DFT results

According to GGA-PBE, Au3Li2Cl6 in C2/m, no. 12 has a mean distance from the Cl site to its first shell of neighbours of 2.398 Å.